{"formula": "Cs2KAg3As2", "sg": "R-3m", "xc": "DFT-HSE06", "theoretical energy band gap [eV]": 1.94}
{"formula": "Rb3N2F9", "sg": "P321", "xc": "r2SCAN+rVV10", "theoretical energy band gap [eV]": 4.58}
{"formula": "Cd4MgSe5", "sg": "I-4, No. 82", "xc": "DFT-HSE06", "theoretical energy band gap [eV]": 1.94}
{"formula": "Al4BaSe7", "sg": "Pc, No. 7", "xc": "DFT-HSE06", "theoretical energy band gap [eV]": 3.33}
{"formula": "Pt3Pd2Sc4", "sg": "C2/m, No. 12", "xc": "DFT-r2SCAN", "theoretical energy band gap [eV]": 0.00}
{"formula": "EuGe2O5", "sg": "C2/c, No. 15", "xc": "DFT-HSE06", "theoretical energy band gap [eV]": 0.23}
{"formula": "Ni6Hf2Ge", "sg": "P-3m1, No. 164", "xc": "DFT-r2SCAN", "theoretical energy band gap [eV]": 0.00}
{"formula": "Cs2PtBr3Cl", "sg": "Amm2", "xc": "r2SCAN+rVV10", "theoretical energy band gap [eV]": 2.01}
{"formula": "SnFe2Br6Cl2", "sg": "P-3, No. 147", "xc": "DFT-HSE06", "theoretical energy band gap [eV]": 2.12}
{"formula": "NiLiNa3TeO6", "sg": "C2, No. 5", "xc": "r2SCAN+U", "theoretical energy band gap [eV]": 3.00}
{"formula": "CuBSe2", "sg": "Pna21", "xc": "DFT-HSE06", "theoretical energy band gap [eV]": 2.61}
{"formula": "Cs2PdAs2", "sg": "Cmcm", "xc": "DFT-HSE06", "theoretical energy band gap [eV]": 1.41}